We ran HISS on Y on the Ca site (Y(Ca)) (8-fold site) in Ca₂Ir₂GaSi (#99) (1 in every 8 substituted) and found that its density of states within about 0.4 eV of the Fermi level is 0.334 states/eV per atom.